With PBEsol ΔSCF on HSE06 geometries, we obtain for a Si atom (bonded to 3 O at 1.63 Å and 1 Si at 2.39 Å; 1.4 Å from the defect's centre; 3.3 Å into the amorphous SiO2 from the interface) at an O vacancy (charge 0; 3.0 Å into the amorphous SiO2 from the interface) in a stack of orthorhombic Hf0.5Zr0.5O2(100) film on an amorphous SiO2 substrate (remark: atoms' shifts narrowly missed their lab check; one small model of the interface; the alloy is an ordered stand-in; the frozen core made Si's shifts 12% too large in test molecules) a Si 2p BE shift (reference: mean peak position inside the amorphous SiO2, defect absent) of -0.80 eV, a Si 2p initial-state shift with respect to the average binding energy in the interior of the amorphous SiO2 without the defect of -0.23 eV and a screening contribution to the Si 2p binding-energy shift with respect to the average inside the a-SiO2 without the defect of -0.57 eV.
Calculations on an O atom (bonded to C, and to Ru of the surface; one of 4 alike) of intact adsorbed dicobalt hexacarbonyl tert-butylacetylene on bare Ru(0001) (coverage 0.63 per nm²) with r2SCAN ΔSCF on r2SCAN+rVV10 geometries (remark: its lab check passed, but had no case like this; partly dissociated, with a bond stretched by over 18%) yield a binding energy of the O 1s photoemission line (zero at the Fermi level, calibrated using one measured line) of 530.73 eV.
Calculations on AlN [F-43m] (in shear on (111) along [11-2], other stresses relaxed) with HSE06 on r2SCAN geometries (remark: the same calculation in r2SCAN missed its lab check) yield an ideal shear strength τ_max (estimated at the strain where the r2SCAN stress peaks) of 12.4 GPa.
With RPBE on r2SCAN geometries, we obtain for In migration by the vacancy mechanism in VN [P-6m2] (on V's site, paired with a vacancy of V) (remark: not checked against measurements; a structure wasn't relaxed in its final electronic state; activation energies built on it missed their lab check) an activation energy for migration within the (001) plane of 2.49 eV, an upper bound on the migration barrier for three-dimensional diffusion of 2.74 eV and an E_saddle,max (solute hops) − E_min (solute–vacancy pair) of 1.31 eV.
Calculations on isolated Re atom on substrate-free 1T-TiS2 single layer with a cross-layer S vacancy pair on nearest-neighbour top and bottom sites with r2SCAN+rVV10 (remark: this method missed its lab check; includes a lasting relaxation of the sheet; the empty opening is metastable) yield a transition-state energy relative to the isolated atom, for passage through the sheet of -3.94 eV, a formation energy of the pass-through transition state, referenced to bulk Re of 4.02 eV and a relative energy of the pass-through transition state (zero: adatom on pristine sheet) of 0.92 eV.
With r2SCAN on HSE06 geometries, we obtain for Mg at the Al position next to Ge at the Al position in α-Al2O3 (charge +1, spin 1/2, about C1 symmetry, nucleus: Ge with 6 O at 1.86 to 1.95 Å, part of the defect, 4.0 Å from the atom with the most spin) (remark: HSE06, which gave the structure, may spread the hole too far; the isotropic part lacks core polarization) an isotropic ⁷³Ge hyperfine constant of 0.05 MHz and a ⁷³Ge axial hyperfine parameter b (defined by A∥ = a + 2b) of -0.03 MHz.
With hybrid DFT (HSE06), we obtain for Au at the Ga position in beta-Ga2O3 (charge -1, spin 1/2, on the Ga site with 6 O at a mean 2.00 Å, about C1 symmetry, nucleus: O with 2 Ga at 1.81 to 1.91 Å and 1 Au at 2.15 Å, 2.15 Å from the atom with the most spin) a smallest-magnitude principal value of the ¹⁷O hyperfine tensor of -45.0 MHz, a ¹⁷O principal hyperfine coupling constant (middle by magnitude) of -45.2 MHz, a ¹⁷O HFC principal value A_ii (greatest in magnitude) of -109 MHz and a core-polarisation term of the isotropic ¹⁷O HFCC of 17.4 MHz.
Calculations on 2H-MoTe2 (P63/mmc) with a substitutional Re_Mo density of 2.6×10²⁰ cm⁻³ (2% of the Mo sublattice) (bulk layered material, dopants in the neutral charge state, periodically repeated, pristine-host r2SCAN+rVV10 cell, C2v (mm2) point symmetry at the dopant site, without SOC) with LAK on r2SCAN+rVV10 geometries (remark: not checked against measurements; another form is close in energy, and other methods may prefer it) yield a theoretical average energy above E_v of the dopant-induced gap band in the majority-spin channel of 0.41 eV, a theoretical E_bottom(in-gap impurity band, majority spin) − E_V of 0.38 eV, a theoretical top of the majority-spin in-gap impurity band relative to the VBM of 0.43 eV, a fractional occupation of the majority-spin impurity band in the band gap of 100 %, a dopant (Re) contribution to the spin-majority defect band in the gap of 21 % and a proportion of the impurity-induced majority-spin gap states on the rhenium atom's nearest neighbours of 10 %.
With DFT (r2SCAN), we obtain for an In atom (bonded to 5 O; 3.82 Å from the defect) at an O vacancy holding two H (charge 0; as two H on metals; the missing O was bonded to 1 In and 3 Zn; nearest metals Zn at 1.8 Å, In at 1.9 Å, Zn at 2.0 Å, Zn at 3.2 Å and Zn at 3.2 Å) in underdense amorphous InGaZnO4 of density 4.75 g/cm³ (remark: not checked against measurements; a learned potential made the glass; includes a lasting rearrangement of the glass; with the core hole its sign may differ) an In 1s binding energy shift in the initial-state approximation, relative to the In mean in the pristine film of 0.27 eV and an initial-state In 1s core-level binding energy shift relative to the same atom in the defect-free structure of 0.11 eV.
With DD-r2SCAN, we obtain for an O monovacancy next to Y at the Zr position in HfZrO4 [#7] (1Hf+2Zr-coordinated O site (mean 2.11 Å), net spin polarization 0 μB in the +1 charge state and 1 μB in the 0 charge state) (remark: such barriers missed their lab check, and real ones can be far lower) a classical barrier for electron capture at charge state +1 (configuration-coordinate diagram) of 0.19 eV and a non-radiative electron-capture barrier by Marcus theory, starting from charge state +1 of 0.17 eV.
Calculations on the reaction SiH2I2* → SiHI2* + H* on Si-terminated PtSi(011) (axes b < a < c) precovered with 6.3 I per nm² (1.58 nm² cell) with RPBE//rev-vdW-DF2 (remark: it binds differently on the clean surface) yield a change in transition-state energy from the clean surface, with both energies relative to the gas of 2.79 eV.
Calculations on a H interstitial next to S at the O position in low quartz (SiO2) (ground-state configuration in each charge state) with hybrid DFT (HSE06) (remark: not checked against measurements) yield a lowest principal value of the force dipole tensor at defect charge q = -1, Fermi level at the top of the valence band (positive when it dilates the crystal) of 4.5 eV, a middle principal elastic dipole moment at charge -1, Fermi level at VBM (sign convention: positive expands the crystal) of 6.8 eV and a maximum principal elastic dipole, charge -1, E_F − E_VBM = 0 (positive for expansion) of 9.6 eV.
With hybrid DFT (HSE06), we obtain for Zn on Ga's site with added H near the interface of Si3N4 on the polar faces of GaN (distance from interface 1 3.5 Å, within GaN, (0001) Ga-face in contact with Si3N4) (remark: one site in one model; its depth differs with its charge; not checked against measurements) a binding energy of H relative to a free H atom (positive if bound), charge state 0 before and after binding of 4.76 eV, a binding energy (BE) relative to gas-phase atomic H (E_F − E_VBM = 0 in GaN, positive means bound) of 4.76 eV, a H binding energy E_b (free-atom reference, positive if bound, E_F at GaN midgap) of 3.70 eV and an E_bind(H) (isolated-atom reference, exothermic positive, E_F = E_CBM of GaN) of 2.09 eV.
Calculations on a 4-atom Re cluster on bare C54-TiSi2(001) (lowest form found, unreacted with the surface) with r2SCAN+rVV10 (remark: this method missed its lab check; rests on an intact structure that is metastable against reacting with the surface; the thin slab distorts; the surface is metastable, as it has a lower form) yield a per-atom dissociation energy of the supported cluster into isolated adatoms of 0.93 eV, an energy cost of splitting off one atom as an isolated adatom of 2.27 eV, an energy per atom relative to the bulk metal of 1.42 eV, a mean adsorption energy per atom relative to free atoms (positive = exothermic) of 6.54 eV and a binding energy relative to separate adsorbed clusters of 2 and 2 atoms (positive if bound) of 2.28 eV.
With HSE06 on r2SCAN geometries, we obtain for an O atom (bonded to 3 Ga; 3.42 Å from the defect) at interstitial H (charge +1; as a hydroxyl; nearest metals Ga at 2.4 Å, Ga at 2.4 Å, Ga at 2.8 Å, Zn at 2.9 Å and Ga at 3.0 Å) in amorphous indium gallium zinc oxide with an atomic ratio of In:Ga:Zn = 1:4:1 (remark: such values missed their lab check; a learned potential made the glass) a ¹⁷O quadrupolar coupling constant C_Q of -4.24 MHz.
With transition-state theory on r2SCAN+rVV10, we obtain for the reaction Si-N + HCl → Si-Cl + H-N of one molecule with one Si-N bond in a-Hf2Si2O5N2 (one site selected as typical, initial bond length 1.72 Å, attacked Si linked to 2 O and 2 N, leaving-group N to 3 Si at 109° and 128° to the bond being broken) (remark: not checked against measurements; a learned potential made the glass; other bonds change too; includes the molecule's move from another atom, where it may react more easily; the attacked bond doesn't fully break; no tunnelling or back reaction) a lg A at 25 °C (prefactor A in s⁻¹, incl. ZPVE contribution) of 13.7, a lg A at 400 °C (prefactor A in s⁻¹, incl. ZPVE contribution) of 13.1 and a lg A at 900 °C (prefactor A in s⁻¹, incl. ZPVE contribution) of 13.0.